Q: What does SCAN+rVV10 give for magnesia in P4$_{2}$/mnm ([110] axis strained by -1.5%, remaining dimensions unchanged)?
A: The strain energy is 2.072 meV/atom and the uniaxial stress σ (positive in tension) is -2.907 GPa.

Q: What does PET-OMAD-S (machine-learned potential) give for Cl$_{6}$Cs$_{2}$IrNa in Fm$\bar{3}$m ([110] axis strained by +1.6%, remaining dimensions unchanged)?
A: The strain energy is 0.822 meV/atom and the uniaxial stress σ (positive in tension) is 0.598 GPa.

Q: What does HSE03+SOC give for rocksalt tantalum monocarbide in Fm$\bar{3}$m (-1.6% isotropic strain within the (110) plane) (remark: doubtful)?
A: The strain energy is 12.98 meV/atom.

Task: estimate the r²SCAN result for Al$_{4}$As$_{3}$In$_{2}$P$_{3}$ in P3m1 (+2% isotropic strain within the (0001) plane).
Answer: strain energy 9.209 meV/atom and ⟨σ$_{∥}$⟩ (tension positive) 3.060 GPa

Task: estimate the PBEsol result for LaLuV2O8 in I-4m2 (-0.5% biaxial strain in the (001) plane).
Answer: strain energy 0.490 meV/atom and ⟨σ$_{∥}$⟩ (tension positive) -1.156 GPa

Q: What does PBEsol give for Al$_{2}$O$_{5}$Zr in Cmcm (+0.5% isotropic strain within the (001) plane)?
A: The strain energy is 0.527 meV/atom and the ⟨σ$_{∥}$⟩ (tension positive) is 1.514 GPa.

Task: estimate the PET-OMat-S (machine-learned potential) result for GaGeInTe$_{3}$ in I4mm (-1% isotropic strain within the (100) plane).
Answer: strain energy 1.040 meV/atom and ⟨σ$_{∥}$⟩ (tension positive) -0.566 GPa

Task: estimate the LDA result for GaKS$_{4}$Sn in I$\bar{4}$ (+0.75% isotropic strain within the (001) plane).
Answer: strain energy 0.397 meV/atom and ⟨σ$_{∥}$⟩ (tension positive) 0.328 GPa

Q: What does PBEsol+D3(BJ) give for rocksalt cadmium(II) sulfide in Fm$\bar{3}$m (-0.5% uniaxial strain parallel to [111])?
A: The strain energy is 0.172 meV/atom and the uniaxial stress σ (positive in tension) is -0.459 GPa.

Task: estimate the PBEsol result for GeO$_{4}$Si in Cmmm (shear strain of +1.5% between the [001] and [100] directions).
Answer: strain energy 1.276 meV/atom and shear stress component 3.171 GPa

Q: What does HSE12s give for Cu$_{2}$SnTe$_{3}$ in Imm2 (-0.8% isotropic strain within the (001) plane)?
A: The strain energy is 0.734 meV/atom and the ⟨σ$_{∥}$⟩ (tension positive) is -0.505 GPa.

Task: estimate the PET-MAD-S 1.6 (machine-learned potential) result for Li2HgSiSe2Te2 in Fmm2 (+2.4% shear strain between [010] and [100]).
Answer: strain energy 0.421 meV/atom and shear stress component 0.218 GPa

Task: estimate the MACE-MPA-0 (machine-learned potential) result for MoO$_{8}$V$_{2}$ in Cmm2 (-0.75% uniaxial strain parallel to [010]).
Answer: strain energy 0.431 meV/atom and uniaxial stress σ (positive in tension) -1.281 GPa

Q: What does PET-MAD-S 1.6 (machine-learned potential) give for AgLaLi$_{2}$P$_{2}$ in P$\bar{3}$m1 (+1.5% uniaxial strain parallel to [0001])?
A: The strain energy is 1.352 meV/atom and the uniaxial stress σ (positive in tension) is 1.566 GPa.

Task: estimate the SG4 result for SnSr$_{4}$Te$_{5}$ in I4/mmm (-0.75% uniaxial strain parallel to [001]).
Answer: strain energy 0.610 meV/atom and uniaxial stress σ (positive in tension) -0.716 GPa

Task: estimate the GFN1-xTB (tight binding) result for Al6P5As in P-4m2 (+1.6% uniaxial strain along [001], other dimensions held).
Answer: strain energy 1.733 meV/atom and uniaxial stress σ (positive in tension) 1.561 GPa

Q: What does PET-MAD-S 1.6 (machine-learned potential) give for AlK$_{3}$P$_{2}$ in Ibam (+1.6% isotropic strain within the (001) plane)?
A: The strain energy is 2.101 meV/atom and the ⟨σ$_{∥}$⟩ (tension positive) is 0.692 GPa.

Q: What does LDA give for AlBP$_{2}$ in Pmn2$_{1}$ ([001] axis strained by +2.4%, remaining dimensions unchanged)?
A: The strain energy is 6.118 meV/atom and the uniaxial stress σ (positive in tension) is 5.311 GPa.

Q: What does vdW-DF3-opt2 give for CaFHO in R3m ((0001) plane strained biaxially by +1.6%, remaining dimensions unchanged)?
A: The strain energy is 2.748 meV/atom and the ⟨σ$_{∥}$⟩ (tension positive) is 2.114 GPa.

Task: estimate the PET-OMat-S (machine-learned potential) result for Ca$_{2}$F$_{6}$Sr in P$\bar{3}$1m (-0.8% isotropic strain within the (0001) plane).
Answer: strain energy 0.506 meV/atom and ⟨σ$_{∥}$⟩ (tension positive) -0.577 GPa

Task: estimate the r²SCAN+rVV10 result for Hg$_{2}$MgS$_{3}$ in Cc (+3.6% uniaxial strain parallel to [010]).
Answer: strain energy 4.267 meV/atom and uniaxial stress σ (positive in tension) 1.567 GPa

Task: estimate the r²SCAN result for InGaP2 in P3m1 (-2.25% uniaxial strain along [1-100], other dimensions held).
Answer: strain energy 5.152 meV/atom and uniaxial stress σ (positive in tension) -3.144 GPa

Q: What does r²SCAN give for AlGa$_{2}$N$_{4}$Sc in P3m1 ((0001) plane strained biaxially by -4.5%, remaining dimensions unchanged)?
A: The strain energy is 73.95 meV/atom and the ⟨σ$_{∥}$⟩ (tension positive) is -23.88 GPa.

Q: What does PBEsol give for Al$_{2}$N$_{3}$Sc in I$\bar{4}$m2 (-2.25% uniaxial strain parallel to [100])?
A: The strain energy is 4.701 meV/atom and the uniaxial stress σ (positive in tension) is -5.730 GPa.

Task: estimate the PBEsol result for Sr2CdSb2 in Cmc21 (+1% uniaxial strain along [001]).
Answer: strain energy 0.228 meV/atom and uniaxial stress σ (positive in tension) 0.228 GPa

Q: What does LDA give for bismuth tetroxide in C2/c (-2.4% uniaxial strain parallel to [100])?
A: The strain energy is 3.926 meV/atom and the uniaxial stress σ (positive in tension) is -3.826 GPa.

Q: What does PBEsol+D3(BJ) give for Ca$_{3}$O$_{4}$Sr in Pm$\bar{3}$m ((001) plane strained biaxially by +3%, remaining dimensions unchanged)?
A: The strain energy is 20.72 meV/atom and the ⟨σ$_{∥}$⟩ (tension positive) is 7.205 GPa.

Task: estimate the r²SCAN result for Br$_{6}$PRb in C2/m ((001) plane strained biaxially by +3%, remaining dimensions unchanged).
Answer: strain energy 2.930 meV/atom and ⟨σ$_{∥}$⟩ (tension positive) 0.401 GPa

Q: What does spline MEAM (force field) give for bcc tantalum metal ([111] axis strained by +2.4%, remaining dimensions unchanged)?
A: The strain energy is 10.95 meV/atom and the uniaxial stress σ (positive in tension) is 7.579 GPa.

Task: estimate the r²SCAN result for beta-BaHfO$_{8}$P$_{2}$ (+1.5% isotropic strain within the (0001) plane).
Answer: strain energy 4.873 meV/atom and ⟨σ$_{∥}$⟩ (tension positive) 3.421 GPa

Q: What does PET-OMat-S (machine-learned potential) give for Ba$_{3}$O$_{9}$SrTa$_{2}$ in P$\bar{3}$m1 (-1.2% isotropic strain within the (10$\bar{1}$0) plane)?
A: The strain energy is 2.464 meV/atom and the ⟨σ$_{∥}$⟩ (tension positive) is -2.071 GPa.

Q: What does PET-OMat-S (machine-learned potential) give for SnPb3STeSe2 in Pmm2 (+2% uniaxial strain along [100], other dimensions held)?
A: The strain energy is 2.599 meV/atom and the uniaxial stress σ (positive in tension) is 1.344 GPa.